crystal, space group, system, method, remark, result
Ni2Si, Pnma, "Mg migration by the interstitial mechanism, axes b < a < c", PBEsol on r²SCAN geometries, "not checked against measurements; the whole cell distorts, so it may depend on the cell's size", energy barrier for migration parallel to [010] 1.25 eV; activation energy for migration in three dimensions 1.67 eV; dissolution energy of Mg at the rate-limiting saddle point (reference: bulk magnesium) 5.34 eV
Ti3SiC2, #194, beryllium interstitial migration, PBEsol on r²SCAN geometries, not checked against measurements, migration energy in the (001) plane 0.90 eV; upper bound on the migration barrier for three-dimensional diffusion 4.61 eV; dissolution energy of Be at the rate-limiting saddle point (reference: bulk beryllium) 1.29 eV
Al2Au, #225, "yttrium diffusing by the vacancy mechanism, substituting for Al, as a complex with a vacant Al site", r2SCAN, not checked against measurements; activation energies built on it missed their lab check, "activation energy for migration in three dimensions 1.21 eV; E_saddle,max (solute hops) − E_min (solute–vacancy pair) 0.08 eV"
VN, #187, "silicon diffusing by the vacancy mechanism, substituting for V, as a complex with a vacant V site", PBEsol on r²SCAN geometries, not checked against measurements; a structure wasn't relaxed in its final electronic state; activation energies built on it missed their lab check, "migration energy in the (001) plane 2.78 eV; upper bound on the migration barrier for three-dimensional diffusion 3.25 eV; E_saddle,max (solute hops) − E_min (solute–vacancy pair) 0.84 eV"